InGaAsSb [Pmm2] (+0.8% biaxial strain in the (100) plane) was studied in DFT-PBEsol, where its lattice constant a equals 4.264 Å, its lattice constant b equals 4.361 Å, its lattice constant c equals 6.174 Å, its density equals 5.513 g/cm³, its mean distance to the nearest neighbour equals 2.591 Å and its shortest distance from Sb to its first shell of neighbours equals 2.651 Å.

Experiment gives C (P63/mmc) a = 2.461, c = 6.709 Å (graphite) and a density of 3.51 g/cm³ (lonsdaleite). Within rev-vdW-DF2, graphite (C) [P63/mmc] is found to have a lattice constant a of 2.468 Å, a lattice constant c of 6.619 Å, a density of 2.284 g/cm³, a mean distance to the nearest neighbour of 1.425 Å and a shortest distance from C to another atom of 1.425 Å.

ordered Ge1.5Si1.5N4 [P-6] ([0001] axis strained uniaxially by +2%) was studied in DFT-PBE, where its lattice constant a equals 7.884 Å, its lattice constant c equals 3.087 Å, its density equals 4.139 g/cm³, its mean distance to the nearest neighbour equals 1.787 Å, its shortest distance from Ge to its first shell of neighbours equals 1.853 Å and its longest distance from Ge to its first shell of neighbours equals 1.878 Å.

Within DFT-r2SCAN, Sr3ZrTi2O9 [P4/mmm] (under biaxial strain of -1% in the (110) plane) is found to have a lattice constant a of 4.005 Å, a lattice constant c of 11.82 Å, a density of 5.203 g/cm³, a mean distance to the nearest neighbour of 2.120 Å, a shortest distance from Ti to its first shell of neighbours of 1.900 Å and a longest distance from Ti to its first shell of neighbours of 2.002 Å.